First-principles data

Ca4LaTe5 (I4/mmm) was studied in r2SCAN, where its width of the clear window above the lowest plasmon equals 0.34 eV, its width of the hyperbolic range of photon energy equals 0.36 eV, its chroma C* equals 11, its lightness L* equals 50, its redness a* equals 1 and its yellowness b* equals -11.
Within r2SCAN, LaTa2O6 (C2/m) is found to have a width of the clear window above the lowest plasmon of 2.92 eV, a width of the hyperbolic range of photon energy of 1.56 eV, a chroma C* of 5, a lightness L* of 44, a redness a* of 5 and a yellowness b* of 0.0.
tetragonal tungsten disilicide (I4/mmm) was studied in r2SCAN, where its width of the clear window above the lowest plasmon equals 0.47 eV, its width of the hyperbolic range of photon energy equals 0.00 eV, its chroma C* equals 6, its lightness L* equals 74, its redness a* equals 0.00 and its yellowness b* equals -6.
Within r2SCAN, rock-salt HfN (Fm-3m) is found to have a width of the clear window above the lowest plasmon of 0.13 eV, a width of the hyperbolic range of photon energy of 0.00 eV, a chroma C* of 5, a lightness L* of 97, a redness a* of -1 and a yellowness b* of 5.
Within r2SCAN, Cu2MnTe3 (Imm2) is found to have a width of the clear window above the lowest plasmon of 0.00 eV, a width of the hyperbolic range of photon energy of 0.05 eV, a chroma C* of 13, a lightness L* of 53, a redness a* of -5 and a yellowness b* of -12.
Within r2SCAN, NaB6 (Pm-3m) is found to have a width of the clear window above the lowest plasmon of 1.38 eV, a width of the hyperbolic range of photon energy of 0.00 eV, a chroma C* of 87, a lightness L* of 68, a redness a* of 43 and a yellowness b* of 76.
Within r2SCAN+rVV10, RbY3Te4 (P6_3/mmc) is found to have a width of the clear window above the lowest plasmon of 0.17 eV, a width of the hyperbolic range of photon energy of 0.53 eV, a chroma C* of 19, a lightness L* of 45, a redness a* of 2 and a yellowness b* of -19.
Sr2FeO4 (I4/mmm) was studied in r2SCAN, where its width of the clear window above the lowest plasmon equals 0.49 eV, its width of the hyperbolic range of photon energy equals 1.12 eV, its chroma C* equals 16, its lightness L* equals 54, its redness a* equals -4 and its yellowness b* equals -15.
Within r2SCAN+rVV10, low-temperature covellite (copper monosulfide) is found to have a width of the clear window above the lowest plasmon of 0.44 eV, a width of the hyperbolic range of photon energy of 1.01 eV, a chroma C* of 15, a lightness L* of 51, a redness a* of -4 and a yellowness b* of -14.
Within r2SCAN+rVV10, Li4F3 (R-3m) is found to have a width of the clear window above the lowest plasmon of 8.20 eV, a width of the hyperbolic range of photon energy of 2.70 eV, a chroma C* of 5, a lightness L* of 83, a redness a* of -1 and a yellowness b* of 4.
Within r2SCAN, MgZr4N5 (I4/m) is found to have a width of the clear window above the lowest plasmon of 0.66 eV, a width of the hyperbolic range of photon energy of 0.00 eV, a chroma C* of 50, a lightness L* of 86, a redness a* of -8 and a yellowness b* of 50.